Formula	Symmetry	System	Method	Remark	Result
GaN	P63mc, no. 186	ordered alloy formed by replacing 1 out of every 8 Ga atoms with B, wurtzite, charge-neutral Ga7BN8 supercell, space group P3m1, uniaxial tension along [0001], other stress components relaxed	r2SCAN meta-GGA	-	ε_trans along [2-1-10] at ε_axial = +8.4% -1.2 %; ε_trans along [2-1-10] at ε_axial = +8.8% -1.2 %; ε_trans along [2-1-10] at ε_axial = +10% -1.3 %
InP	F-43m, no. 216	ordered alloy formed by replacing 1 out of every 8 P atoms with Si, In8P7Si (F-43m), uncharged cell, stretched in the [111] direction with all other strains free to relax	r2SCAN meta-GGA	-	ε_trans along [1-10] at ε_axial = +15% -2.6 %; ε_trans along [1-10] at ε_axial = +17.5% -2.6 %; ε_trans along [1-10] at ε_axial = +18.8% -2.6 %; ε_trans along [1-10] at ε_axial = +20% -2.4 %
ZnSe	F-43m, no. 216	under [110] uniaxial tensile stress	r2SCAN meta-GGA	-	ε_trans along [001] at ε_axial = +1% -0.6 %; ε_trans along [001] at ε_axial = +2.5% -1.5 %; ε_trans along [001] at ε_axial = +5% -3.1 %; ε_trans along [001] at ε_axial = +7.5% -4.7 %; ε_trans along [001] at ε_axial = +10% -6.4 %; ε_trans along [001] at ε_axial = +12.5% -8.2 %
PtAl2	Fm-3m	fluorite-type structure, under a constant hydrostatic pressure of 4 GPa, in tension along [111], other stresses relaxed, stress and strain counted from the hydrostatic state	r2SCAN meta-GGA	past the first instability in r2SCAN	ε_trans (⊥ load, ⊥ [1-10]) at ε_axial = +15% -5.4 %; ε_trans (⊥ load, ⊥ [1-10]) at ε_axial = +17.5% -6.2 %; ε_trans (⊥ load, ⊥ [1-10]) at ε_axial = +20% -7.0 %; ε_trans (⊥ load, ⊥ [1-10]) at ε_axial = +22.5% -7.6 %; ε_trans (⊥ load, ⊥ [1-10]) at ε_axial = +25% -8.1 %; ε_trans (⊥ load, ⊥ [1-10]) at ε_axial = +27.5% -8.6 %
ZrSi2	Cmcm, no. 63	C49, cell axes c < a < b, [001] tensile loading with transverse stresses relaxed to zero	r2SCAN meta-GGA	past the first instability in r2SCAN	ε_trans (⊥ load, ⊥ [100]) at ε_axial = +10% -2.8 %; ε_trans (⊥ load, ⊥ [100]) at ε_axial = +12.5% -3.2 %; ε_trans (⊥ load, ⊥ [100]) at ε_axial = +15% -3.6 %; ε_trans (⊥ load, ⊥ [100]) at ε_axial = +17.5% -4.0 %; ε_trans (⊥ load, ⊥ [100]) at ε_axial = +20% -4.2 %; ε_trans (⊥ load, ⊥ [100]) at ε_axial = +22.5% -4.4 %
Cu	Fm-3m	in tension along [211], other stresses relaxed	r2SCAN meta-GGA	past the first instability in r2SCAN	ε_trans along [01-1] at ε_axial = +10% -2.8 %; ε_trans along [01-1] at ε_axial = +12.5% -3.0 %; ε_trans along [01-1] at ε_axial = +15% -3.2 %; ε_trans along [01-1] at ε_axial = +17.5% -3.4 %; ε_trans along [01-1] at ε_axial = +20% -3.5 %; ε_trans along [01-1] at ε_axial = +22.5% -3.6 %
TiO2	I41/amd, no. 141	anatase structure, uniaxial tension along [001], all other stress components relaxed	r2SCAN meta-GGA	-	ε_trans (⊥ load, ⊥ [100]) at ε_axial = +1% -0.3 %; ε_trans (⊥ load, ⊥ [100]) at ε_axial = +2.5% -0.7 %; ε_trans (⊥ load, ⊥ [100]) at ε_axial = +5% -1.5 %; ε_trans (⊥ load, ⊥ [100]) at ε_axial = +7.5% -2.3 %; ε_trans (⊥ load, ⊥ [100]) at ε_axial = +10% -3.0 %; ε_trans (⊥ load, ⊥ [100]) at ε_axial = +12.5% -3.7 %
Ni2Al3	P-3m1, no. 164	Ni2Al3-type (D5₁₃), [2-1-10] uniaxial-stress tension	r2SCAN meta-GGA	past the first instability in r2SCAN	ε_trans (⊥ load, ⊥ [01-10]) at ε_axial = +17.5% -2.0 %; ε_trans (⊥ load, ⊥ [01-10]) at ε_axial = +20% -2.2 %; ε_trans (⊥ load, ⊥ [01-10]) at ε_axial = +22.5% -2.4 %; ε_trans (⊥ load, ⊥ [01-10]) at ε_axial = +25% -2.6 %; ε_trans (⊥ load, ⊥ [01-10]) at ε_axial = +27.5% -2.9 %
NbAl3	I4/mmm, no. 139	D0₂₂, uniaxial tension along [111], other stresses relaxed	r2SCAN meta-GGA	-	ε_trans (⊥ load, ⊥ [1-10]) at ε_axial = +1% -0.2 %; ε_trans (⊥ load, ⊥ [1-10]) at ε_axial = +2.5% -0.5 %; ε_trans (⊥ load, ⊥ [1-10]) at ε_axial = +5% -0.9 %; ε_trans (⊥ load, ⊥ [1-10]) at ε_axial = +7.5% -1.4 %; ε_trans (⊥ load, ⊥ [1-10]) at ε_axial = +10% -1.9 %; ε_trans (⊥ load, ⊥ [1-10]) at ε_axial = +12.5% -2.4 %
MgF2	P42/mnm, no. 136	rutile-type structure, uniaxial tension along [100], other stresses relaxed	r2SCAN meta-GGA	-	ε_trans (⊥ load, ⊥ [010]) at ε_axial = +30% -3.1 %; ε_trans (⊥ load, ⊥ [010]) at ε_axial = +32.5% -3.3 %
Ru	Fm-3m, no. 225	under [211] uniaxial tensile stress	r2SCAN meta-GGA	past the first instability in r2SCAN	ε_trans along [01-1] at ε_axial = +7.5% -1.9 %; ε_trans along [01-1] at ε_axial = +10% -2.4 %; ε_trans along [01-1] at ε_axial = +12.5% -2.8 %; ε_trans along [01-1] at ε_axial = +15% -3.2 %; ε_trans along [01-1] at ε_axial = +17.5% -3.5 %; ε_trans along [01-1] at ε_axial = +19% -3.7 %
CoAl	Pm-3m, no. 221	compression ∥ [111], all other σij = 0	r2SCAN meta-GGA	past the first instability in r2SCAN	[1-10] lateral strain at a longitudinal compressive strain of 18% 3.4 %; [1-10] lateral strain at a longitudinal compressive strain of 20% 3.9 %; [1-10] lateral strain at a longitudinal compressive strain of 22% 4.4 %; [1-10] lateral strain at a longitudinal compressive strain of 24% 5.0 %; [1-10] lateral strain at a longitudinal compressive strain of 26% 5.8 %; [1-10] lateral strain at a longitudinal compressive strain of 28% 6.5 %